Calculated properties

formula, method, Ta-C bond distance to the departing ligand in the reactant complex [angstrom], Σ(Wiberg-Mayer bond orders) to the leaving ligand, relaxed force constant of the dissociating bond [N/m], atoms-in-molecules (AIM) charge on the leaving ligand in the reactant [e], D_e to unrelaxed fragments [kJ/mol]
the gas-phase reaction Ta(CF3)F4 → TaF4 + CF3, PBE0-D3(BJ), 2.198, 0.71, 190, -0.49, 308